Calculated properties

## Fe2PtNi (Cmmm)
DFT (PBEsol) results
density of states within about 0.2 eV of the Fermi level: 0.642 states/eV per atom
mean Fermi velocity: 4.294 10⁵ m/s
spin polarisation near the Fermi level: -49.63 %
largest spin moment on one atom: 2.817 μB

## SrHfPt2Ga2 (#44), at a pressure of 0.5 GPa
rev-vdW-DF2 results
density of states within about 0.2 eV of the Fermi level: 0.571 states/eV per atom

## NbC (F-43m), at 10 GPa
DFT (PBE) results
density of states within about 0.2 eV of the Fermi level: 0.475 states/eV per atom
mean Fermi velocity: 5.552 10⁵ m/s

## ordered Zr0.5Ti0.5Se2, nanosheet
DFT (PBE) results
remark: doubtful
density of states within about 0.2 eV of the Fermi level: 0.166 states/eV per atom